First-principles data

| Crystal | Method | Remark | Result | experiment |
|---|---|---|---|---|
| Cu3Au-type MnZn₃ | r2SCAN meta-GGA | not the ground state | electronic density of states near the Fermi level (within about 0.2 eV) 0.477 states/eV per atom; Fermi-surface average of vF 6.558 10⁵ m/s; DOS spin polarization near EF -43.90 %; maximum site-projected spin moment 3.582 μB | MnZn3 (α): ordered moment 2.5 μB (for Mn, neutron diffraction) |
| rocksalt CdSe | DFT (PBE) | doubtful | electronic density of states near the Fermi level (within about 0.2 eV) 0.181 states/eV per atom | - |